Calculated properties

At the r2SCAN+U level, NpO(SO4) [C2/c] shows a maximum local spin magnetic moment μ_spin within a sphere of 2.50 μB, an average spin splitting in the highest 1 eV of occupied states of 0.034 eV, a splitting between spin-up and spin-down bands averaged over the bottom 1 eV of empty states of 0.022 eV and an energy of the lowest competing magnetic order relative to the lowest altermagnetic order of 0.1 meV per magnetic atom.
At the r2SCAN+rVV10 level, NaRuBr6 [P42/m] shows a maximum local spin magnetic moment μ_spin within a sphere of 1.82 μB and an energy of the lowest competing magnetic order relative to the lowest altermagnetic order of -29 meV per magnetic atom.